InCuHf4 (space group P4/mmm)
functional: r2SCAN meta-GGA
size of the In NMR quadrupolar coupling C_Q: 241 MHz
highest NQR transition frequency for In: 40.2 MHz

GaZn2Pt4Hf (space group P4/mmm)
functional: r2SCAN meta-GGA
intraband plasma frequency: 5.91 eV
RMS Fermi velocity: 9.08 ×10⁵ m/s
product of resistivity and mean free path: 13.1 ×10⁻¹⁶ Ω m²
ħω_p,min: 1.92 eV
largest principal value of ω_p: 7.11 eV
best-axis ρλ: 9.09 ×10⁻¹⁶ Ω m²

RhPtSi (space group F-43m)
functional: r2SCAN meta-GGA
bulk modulus B_0: 233 GPa

Sn4ZnIr3La2 (space group P-4m2)
functional: r2SCAN meta-GGA
occupation n_3d per Zn atom: 9.9
occupied Zn 3d band center relative to the Fermi level: -7.68 eV
occupation n_5s per Sn atom: 1.4
occupied Sn 5s band center relative to the Fermi level: -7.95 eV
occupation n_5p per Sn atom: 2.8
occupied Sn 5p band center relative to the Fermi level: -3.25 eV

Fe5Zn4 (space group I4/mmm)
functional: r2SCAN meta-GGA
interband contribution to ε_2 at 3 eV: 11
interband contribution to ε_2 at 5 eV: 7.5

CrCuCsTeSe2 (space group P21/m)
functional: r²SCAN+rVV10
saturation magnetization: 0.20 T
spin polarization ratio at the Fermi level: 34 %

MoMg3O6 (space group R3)
functional: r2SCAN meta-GGA
modulus of elasticity in shear: 79.3 GPa
E: 202 GPa
transverse contraction ratio: 0.28
ρ_calc: 4.20 g/cm^3
bulk modulus of elasticity: 150 GPa
universal anisotropic index: 0.32

La2MgPd4P3 (space group P-4m2)
functional: r2SCAN meta-GGA
L* (CIELAB colour): 71
redness (a*): 3
b* coordinate in CIELAB colour space: -2
C* (CIELAB color): 4

Au3Nb4Ta2C3 (space group C2/c)
functional: r2SCAN meta-GGA
formation energy per atom: -0.5 eV per atom

Al3Ir2Ba2 (space group C2/m)
functional: r2SCAN meta-GGA
L* (CIELAB colour): 75
redness (a*): 1
b* coordinate in CIELAB colour space: 6
C* (CIELAB color): 6

Ag4OF3 (space group C2/m)
functional: HSE06 hybrid DFT
theoretical E_g: 0.0 eV

InRbPo2 (space group I4/mcm)
functional: r²SCAN+rVV10
average QTAIM charge of Rb: 0.76 e
average QTAIM charge of In: 0.66 e
average QTAIM charge of Po: -0.71 e

C13H10F3N3O2 (space group P-1)
functional: r²SCAN+rVV10
formation energy per atom: -0.3 eV per atom

Ge2SiS6 (space group Ibam)
functional: r2SCAN meta-GGA
hole mass parallel to the c-axis: 0.92 m_e
effective mass of holes in the a direction: 2.1 m_e
hole mass along the b-axis: 4.0 m_e

Mg2Rh5Si3 (space group Cmc21)
functional: r2SCAN meta-GGA
d_NN(Rh–Si): 2.32 Å
d_NN(Mg–Si): 2.61 Å
d_NN(Mg–Rh): 2.68 Å

EuNpO4(OH)·H2O (space group P-1)
functional: r2SCAN meta-GGA
Eu local moment: 6.07 μB

RbGeCl3 (space group P21/m)
functional: r²SCAN+rVV10
electron eff. mass (12° off the (100) normal): 1.2 m_e
m_e* along b: 2.2 m_e
electron effective mass m_e* at 12° from c: 2.9 m_e

SnGaPd2Ba (space group P4/nmm)
functional: r2SCAN meta-GGA
remark: metallic, and in good metals electrons carry most of the heat
B/G ratio: 2.98
speed of longitudinal sound waves: 3.74 km s⁻¹
transverse sound velocity: 1.80 km s⁻¹
mean acoustic wave velocity: 2.02 km s⁻¹
T_D: 213 K
minimum lattice thermal conductivity κ_min: 0.51 W m⁻¹ K⁻¹

Mo2Ba3O6N2 (space group R-3m)
functional: r2SCAN meta-GGA
electron effective mass for density of states calculations: 3.3 m_e
conduction band effective density of states N_c at 300 K: 1.5e+20 cm⁻³
gap to the next-higher conduction band: 0.27 eV
effective hole mass: 4.8 m_e
m*_DOS,h: 11 m_e
effective density of states in the valence band at 300 K: 9.7e+20 cm⁻³

NaBaNbSe4 (space group P21/m)
functional: r²SCAN+rVV10
Na-site V_zz: 0.40 ×10²¹ V/m²
sodium electric field gradient (EFG) asymmetry parameter: 0.07
size of the Na NMR quadrupolar coupling C_Q: 1.01 MHz
highest NQR transition frequency for Na: 0.506 MHz
Ba-site V_zz: -4.94 ×10²¹ V/m²
barium electric field gradient (EFG) asymmetry parameter: 0.34

Ga4Y (space group Imma)
functional: r2SCAN meta-GGA
single-crystal elastic constant C11: 104 GPa
single-crystal elastic constant C12: 50.5 GPa
single-crystal elastic constant C13: 68.8 GPa
single-crystal elastic constant C22: 128 GPa
single-crystal elastic constant C23: 37.4 GPa
single-crystal elastic constant C33: 134 GPa

CaCrC2O6 (space group P-1)
functional: r²SCAN+U
bulk modulus B_0: 84 GPa

Ba2Ag4Bi3Sb (space group P-4m2)
functional: r²SCAN+rVV10
interband contribution to ε_2 at 3 eV: 14
interband contribution to ε_2 at 5 eV: 6.8

Pt2Sr2O7 (space group Fd-3m)
functional: r2SCAN meta-GGA
average Bader volume of Sr: 15.3 Å³
average Bader volume of Pt: 12.5 Å³
average Bader volume of O: 12.6 Å³